1. clean 4H-SiC(11$\bar{2}$0) after uptake of 14.9 HCl/nm², reaction HCl(g) → HCl(surface, split or whole), surface unit cell of 1.07 nm²: r2SCAN+rVV10 (remark: this method missed its lab check on metals; a rebuilt layer, which a real surface needn't reach) mean reaction energy (from zero up to this coverage) -2.03 eV, mean reaction energy (from 11.2 per nm² up to this coverage) -0.62 eV
2. Ge(100)-(2×1) slab, one OH plus one H per dimer, every OH on the same row side, after Cl substitution of 1.6 OH per square nanometre, reaction OH(surface) + HCl(g) → Cl(surface) + H2O(g), surface unit cell of 1.28 nm²: RPBE//r2SCAN+rVV10 (remark: r2SCAN+rVV10 missed its lab check on metals) mean reaction energy (from zero up to this coverage) -0.59 eV, mean reaction energy (from 0.8 per nm² up to this coverage) -0.62 eV
3. initially bare diamond(100), with symmetric dimers (2×1), after adsorbing 11.9 Cl per nm², reaction Cl(g) → Cl(surface), 1.01 nm² cell: r2SCAN+rVV10 (remark: this method missed its lab check on metals; r2SCAN+rVV10's magnetism here may be an artefact) mean reaction energy (from zero up to this coverage) -2.79 eV
4. restructured C54 TiSi$_2$(001) with 0.6 S nm⁻² adsorbed on the initially bare surface, reaction S(g) → S(surface), surface unit cell of 1.57 nm²: rev-vdW-DF2//r2SCAN+rVV10 (remark: not checked against measurements; a rebuilt layer, which a real surface needn't reach) mean reaction energy (from zero up to this coverage) -5.33 eV
5. bare Ir(100) following oxygen adsorption, 13.6 × 10¹⁴ cm⁻² O added, reaction H2O(g) → O(surface) + H2(g), surface unit cell of 1.18 nm²: rev-vdW-DF2//r2SCAN+rVV10 (remark: r2SCAN+rVV10 missed its lab check) mean reaction energy (from zero up to this coverage) 0.70 eV
6. HBr/anatase-TiO$_2$(001) (coverage 10.9 nm⁻², clean starting surface), reaction HBr(g) → HBr(surface, split or whole), surface unit cell of 1.28 nm²: RPBE//r2SCAN+rVV10 (remark: not checked against measurements; a lower structure may exist; a rebuilt layer, which a real surface needn't reach; the starting surface has a lower form) mean reaction energy (from zero up to this coverage) -0.40 eV, mean reaction energy (from 7.0 per nm² up to this coverage) -0.04 eV
7. H adsorbed on clean GaAs(110), coverage 17.7 nm⁻², reaction H(g) → H(surface), surface unit cell of 1.35 nm²: rev-vdW-DF2//r2SCAN+rVV10 (remark: r2SCAN+rVV10 missed its lab check on metals; a rebuilt layer, which a real surface needn't reach) mean reaction energy (from zero up to this coverage) -2.27 eV
8. clean (2×2) adatom-reconstructed Si(111) surface, with rest atoms, after uptake of 3.9 F atoms/nm², reaction HF(g) → F(surface) + 1/2 H2(g), surface unit cell of 1.53 nm²: HSE06//r2SCAN+rVV10 (remark: r2SCAN+rVV10 missed its lab check on metals) mean reaction energy (from zero up to this coverage) -1.91 eV
9. rearranged form of fluorinated α-Al2O3(1-102), with terminal F and bridging F, after replacing 4.9 O per nm² by 2 F each, reaction O(surface) + 2 HF(g) → 2 F(surface) + H2O(g), 1.22 nm² cell: (RPA+rSE)@PBEsol//r2SCAN+rVV10 (remark: not checked against measurements; a rebuilt layer, which a real surface needn't reach) mean reaction energy (from zero up to this coverage) -1.71 eV
10. initially bare Rh(111), after adsorbing 5.4 Cl per nm², reaction Cl(g) → Cl(surface), 0.75 nm² cell: RPBE//r2SCAN+rVV10 (remark: r2SCAN+rVV10 missed its lab check; r2SCAN+rVV10's magnetism here may be an artefact) mean reaction energy (from zero up to this coverage) -2.85 eV
11. GaN(10-10), with one NH2 on each top Ga and one H on each top N, after replacing 4.1 NH2 per nm² by F, reaction NH2(surface) + 1/2 F2(g) → F(surface) + 1/2 N2(g) + H2(g), 0.99 nm² cell: HSE06//r2SCAN+rVV10 (remark: not checked against measurements) mean reaction energy (from zero up to this coverage) -2.69 eV
12. initially bare α-MoO$_3$(010) slab carrying 7.0 adsorbed HCl per nm², reaction HCl(g) → HCl(surface, split or whole), surface unit cell of 1.29 nm²: HSE06//r2SCAN+rVV10 (remark: not checked against measurements; a rebuilt layer, which a real surface needn't reach; the slab may be too thin) mean reaction energy (from zero up to this coverage) -0.25 eV, mean reaction energy (from 5.4 per nm² up to this coverage) -0.37 eV
13. initially bare rutile GeO2(110), after replacing 8.4 O per nm² by S, reaction O(surface) + 1/2 S2(g) → S(surface) + 1/2 O2(g), surface unit cell of 1.07 nm²: RPBE//r2SCAN+rVV10 (remark: not checked against measurements; a rebuilt layer, which a real surface needn't reach; sensitive to the slab's thickness) mean reaction energy (from zero up to this coverage) 1.73 eV
14. initially bare InP(110), after adsorbing 24.5 O per nm², reaction H2O(g) → O(surface) + H2(g), 1.47 nm² cell: r2SCAN+rVV10 (remark: this method missed its lab check on metals; a rebuilt layer, which a real surface needn't reach) mean reaction energy (from zero up to this coverage) -0.62 eV
15. initially bare W(110), after adsorbing 4.7 Br per nm², reaction 1/2 Br2(g) → Br(surface), 0.85 nm² cell: RPBE//r2SCAN+rVV10 (remark: r2SCAN+rVV10 missed its lab check) mean reaction energy (from zero up to this coverage) -2.12 eV, mean reaction energy (from 3.5 per nm² up to this coverage) -2.06 eV
16. initially bare m-WO$_3$(001) after adsorption of 2.8 HF/nm², reaction HF(g) → HF(surface, split or whole), surface unit cell of 1.08 nm²: RPBE//r2SCAN+rVV10 (remark: not checked against measurements) mean reaction energy (from zero up to this coverage) -0.16 eV, mean reaction energy (from 1.8 per nm² up to this coverage) -0.08 eV
17. (0001) face of α-quartz (SiO$_2$), originally adsorbate-free and capped by Si-O-Si bridges, with 0.7 × 10¹⁴ O atoms/cm² each replaced by 2 Cl, reaction O(surface) + 2 HCl(g) → 2 Cl(surface) + H2O(g), surface unit cell of 1.44 nm²: r2SCAN+rVV10 (remark: not checked against measurements; a rebuilt layer, which a real surface needn't reach) mean reaction energy (from zero up to this coverage) 0.08 eV
18. initially bare tetragonal SrTiO3(001), SrO-ended, after replacing 5.0 O per nm² by 2 F each, reaction O(surface) + 2 HF(g) → 2 F(surface) + H2O(g), 1.21 nm² cell: rev-vdW-DF2//r2SCAN+rVV10 (remark: not checked against measurements; a rebuilt layer, which a real surface needn't reach) mean reaction energy (from zero up to this coverage) -2.51 eV, mean reaction energy (from 2.5 per nm² up to this coverage) -2.55 eV
19. initially bare Ag(100), after adsorbing 0.8 O per nm², reaction 1/2 O2(g) → O(surface), 1.33 nm² cell: rev-vdW-DF2//r2SCAN+rVV10 (remark: r2SCAN+rVV10 missed its lab check) mean reaction energy (from zero up to this coverage) -0.79 eV
20. amorphous Si$_3$N$_4$ model with F and NH, rearranged, after 5.2 HF per square nanometre have adsorbed, reaction HF(g) → HF(surface, split or whole), surface unit cell of 1.16 nm²: RPBE//r2SCAN+rVV10 (remark: not checked against measurements; a rebuilt layer, which a real surface needn't reach; its edge-sharing tetrahedra may be unusually reactive; one patch of a glass that a learned potential made) mean reaction energy (from zero up to this coverage) -1.49 eV, mean reaction energy (from 3.4 per nm² up to this coverage) -0.64 eV